Simulation summary

Task: estimate the scalar-relativistic MP2 result for an isolated neutral Cu–Os atom pair (lowest state found, E(AB) − E(A) − E(B)) (remark: not checked against measurements; lacks spin-orbit coupling, which matters here; less sure, as one determinant describes the pair poorly).
Answer: interaction energy (1.6 Å apart) 8.406 eV

Task: estimate the r²SCAN result for He(i) diffusion in TiSi2 (Fddd) (remark: not checked against measurements).
Answer: migration barrier for diffusion in three dimensions (without zero-point energy) 0.25 eV and migration barrier for diffusion in three dimensions (with zero-point energy) 0.21 eV

Q: What does HSE06 + Boltzmann transport with a constant relaxation time give for CaTl3 (Pm-3m) (r2SCAN-relaxed structure) (remark: the same calculation in r2SCAN missed its lab check on Hall coefficients for a constant mean free path)?
A: The ordinary weak-field Hall coefficient at 295 K (negative if electron-like) is -1.14 ×10⁻¹⁰ m³/C.

Task: estimate the HSE06 on r²SCAN+rVV10 geometries result for La-substituted GaN in the layered hexagonal phase, kept flat, with La at 8.33% cation-site occupancy (epitaxial constraint: wurtzite-phase (0001), biaxial strain -2%, single quasirandom configuration, Ga44La4N48) (remark: this method missed its lab check).
Answer: calculated band gap (counting any defect levels) 2.3 eV

Task: estimate the RPBE on r²SCAN geometries result for random fcc Ag0.917Sn0.083 alloy sheared on (111) by half of 1/6[11-2] (no segregation) (remark: not checked against measurements).
Answer: generalized stacking fault energy 68.8 mJ/m²

Q: What does ωB97X-D3(BJ) give for gaseous Ga(hfac)⁻ (doublet, anion of: (hexafluoroacetylacetonato)gallium)?
A: The zero-point energy is 1.753 eV.

Task: estimate the r²SCAN+rVV10//rev-vdW-DF2 result for the dissociation of adsorbed PF2 into adsorbed PF and F on Ir(111) (remark: the same calculation in rev-vdW-DF2 missed its lab check).
Answer: activation barrier from the adsorbed reactant 1.05 eV

Q: What does r²SCAN+rVV10 give for the reaction Hf(NMe2)4 → C8H23HfN4* + H* (by C-H scission; Hf(NMe2)4 = tetrakis(dimethylamido)hafnium) at a full inhibitor layer of butanethiol (bound by BuSH → C4H9S* + ½ H2; 5.6 per nm²) on bare copper(110) (1.08 nm² of surface per supercell) (remark: not checked against measurements; a surface atom is drawn up, over an unknown barrier; from a constrained structure, not a true saddle; the inhibitors move aside, over an unknown barrier)?
A: The transition-state energy (relative to the separated reactants) is 2.86 eV and the activation barrier (from the adsorbed state) is 3.40 eV.

Q: What does transition-state theory on optB88-vdW//r²SCAN+rVV10 give for the reaction MoF6 → MoF5* + F* on OH-covered Cu2O(100) (5.6 bridging OH per nm²), a model for native Cu oxide (1.43 nm² supercell, gas pressure 10 Pa) (remark: r2SCAN+rVV10 missed its lab check on sticking probabilities; a spin crossing wasn't calculated; a structure isn't fully relaxed; an electron probably moves on adsorption; the adsorbed molecule is an ion; the product can fall back, so it assumes a further step that takes 1 s; with estimated vibrations)?
A: The log10 of the net rate per site in s⁻¹, ignoring competing reactions (150 °C) is -6.9, the log10 of the net rate per site in s⁻¹, ignoring competing reactions (250 °C) is -5.9, the log10 of the net rate per site in s⁻¹, ignoring competing reactions (350 °C) is -5.7 and the log10 of the net rate per site in s⁻¹, ignoring competing reactions (450 °C) is -6.6.

Task: estimate the HSE06 on r²SCAN geometries result for an In atom (bonded to 5 O at 2.11 to 2.23 Å) in amorphous phase of In-Ga-Zn-O with 3:1:1 cation stoichiometry (defect-free, melt-quenched sample 3) (remark: such values missed their lab check, which had only other elements; a learned potential made the glass).
Answer: quadrupole coupling C_Q of ¹¹⁵In 191 MHz

Task: estimate the r²SCAN-D4//rev-vdW-DF2 result for solid Sn(C4H10Se)2Cl4 (C4H10Se has SMILES CC[Se]CC) (molecular crystal in the P21/c structure, primitive cell of 2 formula units) (remark: the same calculation in rev-vdW-DF2 missed its lab check on differences between like compounds; melting and decomposition are ignored; this method overstates metal-organics' vapor pressures, on average over tenfold).
Answer: log10 of the vapor pressure in Pa (25 °C) -5.7, log10 of the vapor pressure in Pa (175 °C) 2.5, log10 of the vapor pressure in Pa (225 °C) 4.1, log10 of the vapor pressure in Pa (275 °C) 5.4 and sublimation temperature at a vapor pressure of 1 Torr 438 K

Task: estimate the HSE06-D3(BJ)//r²SCAN+rVV10 result for the etch step (*O)SiF3 + HF(g) → *OH + SiF4(g) (HF breaking the last Si-O back bond; once the site has reacted with 2 HF) on hydroxylated α-cristobalite SiO2(101) with 4.9 single silanols per nm² (periodic surface cell, 1.63 nm² in area) (remark: r2SCAN+rVV10 missed its lab check on barriers).
Answer: activation barrier (from the adsorbed state) 1.41 eV, transition-state energy (relative to the separated reactants) 0.76 eV and reverse barrier (from the adsorbed products) 1.07 eV

Task: estimate the r²SCAN+rVV10 result for the reaction HfI4 → HfI4* (between the inhibitors) at a full inhibitor layer of ethanol (bound by EtOH → C2H5O* + ½ H2; 5.7 per nm²), less one molecule per cell, on bare ruthenium(0001) (1.57 nm² of surface per supercell) (remark: not checked against measurements; the inhibitors move aside, over an unknown barrier).
Answer: reaction energy (from the separated reactants to the adsorbed products) -3.64 eV

Q: What does CCSD(T)//ωB97X-D3(BJ) give for bond breaking in a free FeF molecule to give neutral Fe and F atoms (remark: not checked against measurements; a ground state's spin is unsure)?
A: The bond dissociation energy at 0 K is 4.71 eV.

Task: estimate the r²SCAN result for rock-salt SnAs (Fm-3m) (remark: not checked against measurements).
Answer: share of the projected density of states at the Fermi level (Sn s orbitals) 21 %, share of the projected density of states at the Fermi level (Sn p orbitals) 33 %, share of the projected density of states at the Fermi level (Sn d orbitals) 1 %, share of the projected density of states at the Fermi level (As s orbitals) 4 %, share of the projected density of states at the Fermi level (As p orbitals) 40 % and share of the projected density of states at the Fermi level (As d orbitals) 1 %

Q: What does r²SCAN give for an In atom (bonded to 4 O; 3.57 Å from the defect) at an O vacancy (charge +2; the missing O was bonded to 2 In, 1 Ga and 1 Zn; nearest metals In at 2.3 Å, Zn at 2.5 Å, In at 3.0 Å, Ga at 3.3 Å and Ga at 3.4 Å) in amorphous InGaZnO4 quenched at 270 K/ps (remark: not checked against measurements; a learned potential made the glass; includes a lasting rearrangement of the glass; without the cell's charged background, about 0.2 eV higher per unit of positive charge; with the core hole its sign may differ)?
A: The initial-state In 1s binding-energy shift (relative to its element's mean in the defect-free film) is -0.16 eV and the initial-state In 1s binding-energy shift (relative to the same atom without the defect) is -0.21 eV.